With r2SCAN+rVV10, we obtain for amorphous Hf₀.₇₄Al₀.₂₆O₁.₀₅₅N₀.₅₄₃ (remark: a learned potential made the glass) a harmonic heat capacity (500 K) of 0.347 J/(g K) and a harmonic heat capacity (600 K) of 0.361 J/(g K).

With r2SCAN+rVV10, we obtain for amorphous In75Zn25 oxide (remark: a learned potential made the glass) a harmonic heat capacity (100 K) of 0.178 J/(g K), a harmonic heat capacity (150 K) of 0.255 J/(g K), a harmonic heat capacity (200 K) of 0.312 J/(g K), a harmonic heat capacity (250 K) of 0.353 J/(g K), a harmonic heat capacity (300 K) of 0.382 J/(g K) and a harmonic heat capacity (400 K) of 0.417 J/(g K).

With r2SCAN+rVV10, we obtain for amorphous Sb₃₄Ge₂₉Te₃₇ (remark: a learned potential made the glass) a harmonic heat capacity (100 K) of 0.180 J/(g K), a harmonic heat capacity (150 K) of 0.203 J/(g K), a harmonic heat capacity (200 K) of 0.213 J/(g K), a harmonic heat capacity (250 K) of 0.218 J/(g K), a harmonic heat capacity (300 K) of 0.221 J/(g K) and a harmonic heat capacity (400 K) of 0.224 J/(g K).

With r2SCAN+rVV10, we obtain for amorphous Si₅₄N₄₆ (density 2.782 g/cm³) (remark: a learned potential made the glass) a harmonic heat capacity (100 K) of 0.187 J/(g K), a harmonic heat capacity (150 K) of 0.347 J/(g K), a harmonic heat capacity (200 K) of 0.490 J/(g K), a harmonic heat capacity (250 K) of 0.610 J/(g K), a harmonic heat capacity (300 K) of 0.707 J/(g K) and a harmonic heat capacity (400 K) of 0.846 J/(g K).

Calculations on amorphous Fe₇₁B₂₂Zr₇ with r2SCAN (remark: a learned potential made the glass) yield a harmonic heat capacity (500 K) of 0.485 J/(g K) and a harmonic heat capacity (600 K) of 0.493 J/(g K).

Calculations on amorphous 42ZrO₂–32HfO₂–26SiO₂ (mol%) with r2SCAN+rVV10 (remark: a learned potential made the glass) yield a harmonic heat capacity (100 K) of 0.157 J/(g K), a harmonic heat capacity (150 K) of 0.241 J/(g K), a harmonic heat capacity (200 K) of 0.307 J/(g K), a harmonic heat capacity (250 K) of 0.358 J/(g K), a harmonic heat capacity (300 K) of 0.397 J/(g K) and a harmonic heat capacity (400 K) of 0.449 J/(g K).

With r2SCAN+rVV10, we obtain for amorphous 31.5La₂O₃–46.2ZrO₂–22.3Ta₂O₅ (mol%) (remark: a learned potential made the glass) a harmonic heat capacity (500 K) of 0.395 J/(g K) and a harmonic heat capacity (600 K) of 0.406 J/(g K).

Calculations on amorphous As₁₂Ge₃₃Se₅₅ with r2SCAN+rVV10 (remark: a learned potential made the glass) yield a harmonic heat capacity (100 K) of 0.221 J/(g K), a harmonic heat capacity (150 K) of 0.267 J/(g K), a harmonic heat capacity (200 K) of 0.289 J/(g K), a harmonic heat capacity (250 K) of 0.302 J/(g K), a harmonic heat capacity (300 K) of 0.309 J/(g K) and a harmonic heat capacity (400 K) of 0.316 J/(g K).

With r2SCAN+rVV10, we obtain for amorphous 51.1ZnO–31.9GeO₂–6.4Ga₂O₃–10.6WO₃ (mol%) (remark: a learned potential made the glass) a harmonic heat capacity (100 K) of 0.211 J/(g K), a harmonic heat capacity (150 K) of 0.300 J/(g K), a harmonic heat capacity (200 K) of 0.367 J/(g K), a harmonic heat capacity (250 K) of 0.417 J/(g K), a harmonic heat capacity (300 K) of 0.456 J/(g K) and a harmonic heat capacity (400 K) of 0.508 J/(g K).

Calculations on amorphous Ga40In32Zn28 oxide with r2SCAN+rVV10 (remark: a learned potential made the glass) yield a harmonic heat capacity (100 K) of 0.198 J/(g K), a harmonic heat capacity (150 K) of 0.285 J/(g K), a harmonic heat capacity (200 K) of 0.352 J/(g K), a harmonic heat capacity (250 K) of 0.401 J/(g K), a harmonic heat capacity (300 K) of 0.436 J/(g K) and a harmonic heat capacity (400 K) of 0.482 J/(g K).

Calculations on amorphous C₇₅B₂₀Si₅ (density 2.945 g/cm³) with r2SCAN+rVV10 (remark: a learned potential made the glass) yield a harmonic heat capacity (500 K) of 1.28 J/(g K) and a harmonic heat capacity (600 K) of 1.44 J/(g K).

Calculations on amorphous Co₃₉Fe₃₄B₂₂P₅ with r2SCAN (remark: a learned potential made the glass) yield a harmonic heat capacity (100 K) of 0.230 J/(g K), a harmonic heat capacity (150 K) of 0.330 J/(g K), a harmonic heat capacity (200 K) of 0.392 J/(g K), a harmonic heat capacity (250 K) of 0.433 J/(g K), a harmonic heat capacity (300 K) of 0.460 J/(g K) and a harmonic heat capacity (400 K) of 0.491 J/(g K).

With r2SCAN, we obtain for amorphous Fe63.8P15V11.2C10 (remark: a learned potential made the glass) a harmonic heat capacity (500 K) of 0.502 J/(g K) and a harmonic heat capacity (600 K) of 0.510 J/(g K).

With r2SCAN+rVV10, we obtain for amorphous 68.3SiO₂–18.3La₂O₃–9.8MgO–3.7K₂O (mol%) (remark: a learned potential made the glass) a harmonic heat capacity (500 K) of 0.631 J/(g K) and a harmonic heat capacity (600 K) of 0.662 J/(g K).

With r2SCAN+rVV10, we obtain for amorphous 52.9ZrO₂–19.1La₂O₃–16.9Nb₂O₅–11Y₂O₃ (mol%) (remark: a learned potential made the glass) a harmonic heat capacity (100 K) of 0.180 J/(g K), a harmonic heat capacity (150 K) of 0.270 J/(g K), a harmonic heat capacity (200 K) of 0.338 J/(g K), a harmonic heat capacity (250 K) of 0.386 J/(g K), a harmonic heat capacity (300 K) of 0.421 J/(g K) and a harmonic heat capacity (400 K) of 0.464 J/(g K).

Calculations on amorphous 80Ta₂O₅–14Y₂O₃–6Al₂O₃ (mol%) with r2SCAN+rVV10 (remark: a learned potential made the glass) yield a harmonic heat capacity (100 K) of 0.135 J/(g K), a harmonic heat capacity (150 K) of 0.197 J/(g K), a harmonic heat capacity (200 K) of 0.246 J/(g K), a harmonic heat capacity (250 K) of 0.283 J/(g K), a harmonic heat capacity (300 K) of 0.311 J/(g K) and a harmonic heat capacity (400 K) of 0.348 J/(g K).